Calculated properties

aqueous [WF4(OH)(H2O)]⁻, octahedral, triplet; B3LYP-D4/C-PCM with no outer waters; shortest bond length from W to F: 1.975 Å; longest bond length from W to F: 2.011 Å; bond length from W to hydroxide: 1.959 Å; bond length from W to water: 2.200 Å
[WOF5(OH)]3- in aqueous media, pentagonal bipyramidal, doublet; B3LYP-D4/C-PCM with no outer waters; shortest bond length from W to F: 2.004 Å; longest bond length from W to F: 2.124 Å; bond length from W to oxo: 1.836 Å; bond length from W to hydroxide: 2.019 Å